MgPdO3 in R-3 / r²SCAN+rVV10 / volumetric mass density: 5.69 g/cm^3 / energy relative to the most stable decomposition products: 12 meV atom⁻¹ / cohesive energy: 4.51 eV atom⁻¹
NaCu2Ta4O12 in Immm / HSE06 / calculated E_g (direct): 0.94 eV / volumetric mass density: 8.08 g/cm^3 / energy relative to the most stable decomposition products: 52 meV atom⁻¹
RhTiVO6 in P-421m, #113 / r2SCAN / magnetic moment: 0.00 Bohr magnetons per atom
BiAlO3 in Pcca / HSE06 / calculated E_g (direct): 3.56 eV / volumetric mass density: 7.05 g/cm^3 / energy relative to the most stable decomposition products: 49 meV atom⁻¹; vs experiment: BiAlO3 (perovskite, R3c): density = 8.201 g/cm³ (from unit-cell volume)
La2TaO5(OH) in P21/c, #14 / HSE06 / magnetic moment: 0.00 Bohr magnetons per atom
Ra3Mo2O9 in R-3c, #167 / r²SCAN+U, of the electrons alone, at long wavelengths / optical birefringence: 0.022 / optical index n: 2.017
Ba2CdTeO6 in Fm-3m / r2SCAN / bulk modulus K: 126 GPa
manganese orthovanadate in P4332, #212, ion: Cu, by: interstitial, directions: 1 / HSE06 (on a learned potential's structures, which DFT didn't relax again where its forces were small, with any size correction from that potential's own relaxations, and in HSE06's lattice) / HSE06-calculated migration energy E_m of Cu_i along the easiest route: 1.55 eV
CsHfReN4 in P-3, (0001) surface / r²SCAN+rVV10 / surface formation energy: 0.30 J m-2
Bi6ThTcO8(NO3)8 in Cm, (001) surface / r²SCAN+rVV10 / surface formation energy: 0.16 J m-2
Pb5Hf4ZrO15 in R3m / r²SCAN, of the electrons alone, at long wavelengths / optical index n: 2.309 / optical birefringence: 0.040
CuSi2P3 in Imm2, #44 / HSE06 / calculated E_g (direct): 0.27 eV
Y10Rh3Pd27 in I4/m, #87 / r2SCAN / magnetic moment: 0.05 Bohr magnetons per atom
Mg2NiO4 in Cmmm / r²SCAN+U / G: 98 GPa / Young modulus: 237 GPa
Au18Al17AsS36 in P-3m1 / B3LYP / magnetic moment: 0.00 Bohr magnetons per atom
HgScIO6 in P-31c / HSE06 / calculated band gap: 2.61 eV